First-principles data

compound	symmetry	functional	shear elastic modulus [GPa]	elastic modulus [GPa]	Poisson's ratio ν	mass per unit volume [g cm⁻³]	K [GPa]	universal anisotropy index A^U
Pt5Bi8I3	C2/m	r²SCAN+rVV10	18.0	48.3	0.34	11	49.4	1.6